First-principles data

formula	system	theory	remark	result
H/Si(001)-(2×1) (fully covered apart from the reacting sites)	band of the Si-H stretch of SiH2 bonded to two Si (the lower in wavenumber of 2 such; one mode per cell) at the reacting site before the step Cl* + H* → HCl(g) (with one atom from each of two neighbouring top atoms that aren't dimerised (SiH-Cl and SiH-H); each site atom also has an outer H), 2.4 nm² cell	PBEsol	not checked against measurements; rough, from few k-points	per-cell infrared absorption intensity summed over x and y in the surface plane 150 km/mol
hydroxylated (0001) surface of α-Al2O3 at a bridging OH coverage of 15.3 nm⁻²	band of the O-H stretch of hydrogen-bonded OH bonded to two Al (2 modes per cell) at the reacting site before the step O-H* + MoCl5 → O-MoCl4* + HCl, 1.4 nm² cell	rev-vdW-DF2	not checked against measurements	IR intensity per cell with the field normal to the surface 0.4 km/mol
hydroxylated (-111) surface of monoclinic HfO2 with 2.3 terminal OH/nm², 2.3 bridging OH/nm² and 2.3 H2O/nm²	band of the torsion of OH bonded to Hf (3 modes per cell), 1.3 nm² cell	rev-vdW-DF2	not checked against measurements	IR intensity per cell with the field normal to the surface 0.3 km/mol
a-SiO2 terminated by OH at an areal density of 4.1 nm⁻²	band of the antisymmetric C-H stretch of CH3 bonded to C (5 modes per cell) at the reacting site before the step O-H* + O-Hf(NEtMe)3* → (O)2Hf(NEtMe)2* + HNEtMe (earlier: Hf(NEtMe)4 binds at O-H and loses NEtMe as HNEtMe), 1.5 nm² cell	r²SCAN+rVV10	not checked against measurements; one small patch, and a learned potential made the glass	IR intensity per cell with the field normal to the surface 28 km/mol
β-Si3N4(0001) covered with NH2 (6.0 nm⁻²) and NH (6.0 nm⁻²)	band of the rock of CH3 bonded to Si (the highest in wavenumber of 3 such; 2 modes per cell) at the reacting site after the step N-H* + SiMe3Cl → N-SiMe2Cl* + CH4, 1.5 nm² cell	r²SCAN+rVV10	not checked against measurements; the product may have lower forms	IR intensity per cell with the field normal to the surface 6.2 km/mol
SiC(11-20) (4H polytype, otherwise H-capped)	band of the C-Si stretch of SiH3 bonded to C (mixed with the motion of the slab's own bonds; one mode per cell) at the reacting site after the step SiH4(g) → SiH3* + H* (at two bonded surface atoms (bare Si and bare C)), 1.1 nm² cell	PBEsol	not checked against measurements; the product may have lower forms; rough, from few k-points	per-cell infrared absorption intensity summed over x and y in the surface plane 190 km/mol
Ge(100)-(2×1):H,OH (one of each per dimer, OH at the same end of every dimer in a row)	band of the C-C stretch of CH3 bonded to C (mixed with the N-C stretch of CH3 bonded to N; rock of CH3 bonded to C; the lower in wavenumber of 2 such; one mode per cell) at the reacting site after the step O-H* + Hf(NEtMe)4 → O-Hf(NEtMe)3* + HNEtMe, 1.3 nm² cell	PBEsol	not checked against measurements; the product may have lower forms; rough, from few k-points	per-cell infrared absorption intensity summed over x and y in the surface plane 120 km/mol